Relaxed structures from a DFT study of Ca on Ga's site next to Si on Ga's site in Ga2O3 (C2/m); at a 6-fold site of Ga and a 4-fold site of Ga

They can include metastable forms, forms that only their symmetry keeps from distorting, and reference structures, such as a clean host or a free molecule. Many lattices were held, and may come from another functional. Learned potentials proposed many of the starting structures, and made any amorphous part.

A supercell with the defect (1 Ca, 30 Ga, 48 O and 1 Si atoms), relaxed in r2SCAN:
80
Lattice="-7.5171 -1.5199 5.6388 -6.1283 7.5996 -0.0022 -4.7395 -7.5996 -5.6432" pbc="T T T"
O -8.831 -3.001 -5.283
Ga -6.945 -6.082 -4.607
Ga -6.95 -3.065 -4.601
O -5.036 -6.059 -4.253
O -11.171 -1.529 -4.229
Ga -4.043 -4.545 -3.968
Ga -10.18 -3.05 -3.994
Ga -10.199 0.008 -3.99
O -7.349 -7.596 -3.431
O -7.284 -4.548 -3.424
O -7.339 -1.565 -3.306
O -3.404 -1.755 -2.311
O -9.69 -6.085 -2.195
O -9.715 -3.055 -2.222
O -9.709 0.002 -2.217
O -9.748 3.016 -2.183
Ga -6.841 -4.527 -1.661
Si -6.934 -1.554 -1.709
Ga -12.985 0.017 -1.675
Ga -6.938 1.506 -1.691
Ga -12.965 -3.035 -1.634
O -6.163 -0.16 -1.481
O -11.967 -4.556 -1.36
O -5.965 -2.868 -1.436
O -11.987 1.542 -1.375
O -5.847 2.972 -1.408
O -11.99 -1.5 -1.327
Ga -10.061 -4.564 -1.059
Ga -10.072 -1.529 -1.085
Ca -3.988 0 -1.129
Ga -10.065 -7.597 -1.04
Ga -3.89 -3.054 -1.028
Ga -10.082 1.503 -1.036
O -8.111 -1.59 -0.538
O -8.17 -4.56 -0.363
O -14.283 -3.018 -0.284
O -14.301 -0.01 -0.349
O -1.898 -0.006 -0.263
O -8.196 1.517 -0.339
O -8.132 4.512 -0.331
O -10.197 -3.02 0.327
O -10.181 -0.043 0.325
O -10.232 -6.069 0.353
O -4.076 -1.695 0.42
O -16.353 -1.531 0.37
O -4.074 1.683 0.415
O -10.249 3.022 0.351
Ga -8.333 -3.079 1.049
Ga -14.462 1.51 1.02
Ga -14.453 -1.519 1.056
Ga -8.305 0.037 1.061
Ga -8.336 3.061 1.061
Ga -8.335 6.081 1.053
O -6.438 -3.055 1.347
O -6.375 -0.005 1.306
O -12.56 1.52 1.323
O -12.574 -4.559 1.357
O -6.432 3.036 1.373
O -12.541 -1.524 1.489
Ga -11.528 -3.076 1.639
Ga -11.526 0.03 1.627
Ga -5.422 -1.551 1.677
Ga -5.41 1.537 1.673
Ga -11.567 3.031 1.681
O -8.664 -4.597 2.193
O -8.636 -1.517 2.155
O -14.87 -0.003 2.171
O -8.648 1.539 2.198
O -8.68 4.558 2.241
O -10.922 0.224 3.314
O -11.081 3.09 3.448
O -11.093 6.08 3.453
Ga -8.216 -1.533 3.974
Ga -8.228 1.521 3.981
Ga -14.35 3.005 3.972
O -7.219 0 4.232
O -13.359 4.533 4.243
Ga -11.431 1.542 4.582
Ga -11.46 4.574 4.617
O -9.537 1.554 5.295

A supercell with the defect (1 Ca, 30 Ga, 48 O and 1 Si atoms), relaxed in HSE06:
80
Lattice="-7.5171 -1.5199 5.6388 -6.1283 7.5996 -0.0022 -4.7395 -7.5996 -5.6432" pbc="T T T"
O -8.829 -3.002 -5.277
Ga -6.939 -6.084 -4.603
Ga -6.948 -3.07 -4.606
O -5.029 -6.061 -4.256
O -11.16 -1.528 -4.235
Ga -4.051 -4.546 -3.968
Ga -10.18 -3.049 -3.995
Ga -10.198 0.008 -3.991
O -7.324 -7.595 -3.426
O -7.262 -4.548 -3.425
O -7.326 -1.566 -3.31
O -3.435 -1.755 -2.313
O -9.714 -6.083 -2.197
O -9.737 -3.054 -2.222
O -9.732 0.005 -2.217
O -9.773 3.018 -2.184
Ga -6.843 -4.525 -1.661
Si -6.934 -1.555 -1.712
Ga -12.977 0.019 -1.67
Ga -6.937 1.499 -1.69
Ga -12.957 -3.033 -1.631
O -6.164 -0.161 -1.484
O -11.97 -4.553 -1.355
O -5.975 -2.87 -1.433
O -11.994 1.546 -1.37
O -5.856 2.967 -1.402
O -11.991 -1.499 -1.329
Ga -10.063 -4.562 -1.058
Ga -10.073 -1.526 -1.087
Ca -3.987 -0.004 -1.113
Ga -10.066 -7.597 -1.045
Ga -3.883 -3.054 -1.029
Ga -10.087 1.506 -1.035
O -8.116 -1.588 -0.552
O -8.175 -4.559 -0.37
O -14.305 -0.009 -0.361
O -14.286 -3.017 -0.296
O -1.894 -0.007 -0.267
O -8.199 1.515 -0.346
O -8.13 4.509 -0.34
O -10.195 -3.018 0.338
O -10.181 -0.04 0.335
O -10.231 -6.069 0.364
O -4.069 -1.702 0.433
O -16.35 -1.532 0.376
O -4.068 1.685 0.427
O -10.245 3.021 0.362
Ga -14.463 1.511 1.024
Ga -8.334 -3.08 1.057
Ga -14.451 -1.518 1.051
Ga -8.305 0.042 1.069
Ga -8.33 3.063 1.065
Ga -8.326 6.082 1.059
O -12.571 -4.56 1.348
O -6.436 -3.056 1.342
O -6.368 -0.003 1.302
O -12.559 1.52 1.317
O -6.424 3.038 1.371
O -12.538 -1.527 1.471
Ga -11.536 -3.077 1.637
Ga -11.536 0.028 1.623
Ga -5.429 -1.553 1.671
Ga -5.413 1.54 1.671
Ga -11.575 3.031 1.674
O -8.646 -4.596 2.198
O -8.613 -1.515 2.159
O -14.847 -0.005 2.172
O -8.627 1.541 2.204
O -8.653 4.558 2.244
O -10.956 0.217 3.311
O -11.11 3.087 3.443
O -11.12 6.079 3.448
Ga -8.205 -1.531 3.98
Ga -8.218 1.524 3.986
Ga -14.341 3.001 3.976
O -7.221 0.002 4.239
O -13.364 4.532 4.247
Ga -11.434 1.538 4.574
Ga -11.464 4.573 4.613
O -9.538 1.554 5.283

A supercell with the defect (1 Ca, 30 Ga, 48 O and 1 Si atoms), relaxed in PBEsol:
80
Lattice="-7.5171 -1.5199 5.6388 -6.1283 7.5996 -0.0022 -4.7395 -7.5996 -5.6432" pbc="T T T"
O -8.832 -3.003 -5.286
Ga -6.945 -6.084 -4.605
Ga -6.95 -3.067 -4.603
O -5.034 -6.061 -4.253
O -11.167 -1.528 -4.226
Ga -4.045 -4.546 -3.966
Ga -10.177 -3.049 -3.992
Ga -10.196 0.008 -3.988
O -7.355 -7.596 -3.431
O -7.29 -4.549 -3.426
O -7.346 -1.564 -3.315
O -3.398 -1.75 -2.309
O -9.683 -6.084 -2.195
O -9.704 -3.053 -2.22
O -9.7 0.003 -2.216
O -9.741 3.016 -2.183
Ga -6.845 -4.527 -1.664
Si -6.937 -1.554 -1.709
Ga -12.984 0.018 -1.677
Ga -6.941 1.503 -1.693
Ga -12.963 -3.035 -1.636
O -6.155 -0.154 -1.48
O -11.968 -4.555 -1.362
O -5.963 -2.874 -1.435
O -11.989 1.543 -1.378
O -5.85 2.969 -1.41
O -11.993 -1.499 -1.327
Ga -10.062 -4.563 -1.06
Ga -10.075 -1.527 -1.086
Ca -3.984 -0.001 -1.128
Ga -10.066 -7.597 -1.043
Ga -3.888 -3.053 -1.031
Ga -10.084 1.504 -1.036
O -8.115 -1.585 -0.525
O -8.171 -4.558 -0.361
O -14.283 -3.019 -0.286
O -14.3 -0.009 -0.349
O -1.898 -0.007 -0.261
O -8.196 1.518 -0.337
O -8.13 4.515 -0.33
O -10.2 -3.02 0.327
O -10.184 -0.042 0.326
O -10.233 -6.069 0.353
O -4.075 -1.691 0.419
O -16.353 -1.531 0.367
O -4.074 1.678 0.413
O -10.249 3.023 0.351
Ga -14.462 1.51 1.024
Ga -8.336 -3.078 1.057
Ga -14.45 -1.518 1.055
Ga -8.305 0.035 1.066
Ga -8.334 3.061 1.065
Ga -8.332 6.081 1.055
O -6.437 -3.053 1.347
O -6.373 -0.005 1.306
O -12.559 1.52 1.322
O -12.573 -4.56 1.356
O -6.428 3.037 1.375
O -12.539 -1.525 1.491
Ga -11.529 -3.077 1.643
Ga -11.527 0.03 1.631
Ga -5.421 -1.551 1.676
Ga -5.409 1.537 1.674
Ga -11.57 3.033 1.679
O -8.672 -4.597 2.194
O -8.645 -1.517 2.16
O -14.877 -0.004 2.171
O -8.654 1.539 2.198
O -8.685 4.559 2.241
O -10.916 0.217 3.316
O -11.078 3.088 3.445
O -11.088 6.081 3.452
Ga -8.214 -1.532 3.977
Ga -8.227 1.522 3.98
Ga -14.349 3.003 3.972
O -7.22 0.001 4.229
O -13.361 4.532 4.242
Ga -11.434 1.539 4.575
Ga -11.463 4.574 4.612
O -9.537 1.551 5.294

A supercell with the defect (1 Ca, 30 Ga, 48 O and 1 Si atoms), relaxed in RPBE:
80
Lattice="-7.5171 -1.5199 5.6388 -6.1283 7.5996 -0.0022 -4.7395 -7.5996 -5.6432" pbc="T T T"
O -8.841 -3.002 -5.295
Ga -6.958 -6.083 -4.602
Ga -6.957 -3.064 -4.589
O -5.045 -6.059 -4.241
O -11.18 -1.528 -4.206
Ga -4.036 -4.548 -3.966
Ga -10.176 -3.051 -3.992
Ga -10.195 0.008 -3.988
O -7.405 -7.595 -3.43
O -7.341 -4.548 -3.419
O -7.378 -1.561 -3.295
O -3.345 -1.744 -2.312
O -9.636 -6.087 -2.202
O -9.661 -3.055 -2.228
O -9.657 0.002 -2.224
O -9.689 3.016 -2.192
Ga -6.846 -4.523 -1.666
Si -6.937 -1.551 -1.701
Ga -12.992 0.019 -1.684
Ga -6.946 1.504 -1.694
Ga -12.973 -3.036 -1.638
O -6.15 -0.157 -1.474
O -11.965 -4.557 -1.373
O -5.952 -2.865 -1.444
O -11.982 1.544 -1.393
O -5.839 2.968 -1.427
O -11.991 -1.499 -1.33
Ca -3.983 0.002 -1.15
Ga -10.055 -4.565 -1.07
Ga -10.07 -1.529 -1.099
Ga -10.058 -7.599 -1.048
Ga -3.885 -3.049 -1.042
Ga -10.076 1.504 -1.045
O -8.1 -1.584 -0.511
O -8.159 -4.559 -0.352
O -14.273 -3.019 -0.268
O -14.287 -0.012 -0.336
O -1.901 -0.006 -0.259
O -8.187 1.521 -0.328
O -8.12 4.517 -0.319
O -10.242 -6.072 0.338
O -10.21 -3.021 0.314
O -10.192 -0.044 0.313
O -10.263 3.027 0.335
O -4.088 -1.68 0.399
O -16.361 -1.532 0.359
O -4.089 1.67 0.394
Ga -14.465 1.507 1.028
Ga -8.344 -3.078 1.06
Ga -14.454 -1.519 1.07
Ga -8.311 0.029 1.066
Ga -8.345 3.062 1.071
Ga -8.346 6.082 1.056
O -6.382 -0.008 1.317
O -12.559 1.519 1.335
O -12.577 -4.559 1.378
O -6.443 -3.051 1.362
O -6.437 3.034 1.388
O -12.544 -1.521 1.528
Ga -11.52 -3.075 1.649
Ga -11.513 0.032 1.638
Ga -5.412 -1.55 1.68
Ga -5.405 1.533 1.675
Ga -11.562 3.035 1.685
O -8.709 -4.603 2.195
O -8.697 -1.52 2.162
O -14.925 -0.004 2.177
O -8.696 1.539 2.198
O -8.736 4.561 2.246
O -10.862 0.216 3.316
O -11.025 3.091 3.441
O -11.035 6.08 3.448
Ga -8.228 -1.535 3.97
Ga -8.236 1.518 3.974
Ga -14.354 3.001 3.968
O -7.214 -0.004 4.21
O -13.354 4.532 4.229
Ga -11.423 1.54 4.57
Ga -11.453 4.576 4.606
O -9.526 1.551 5.309
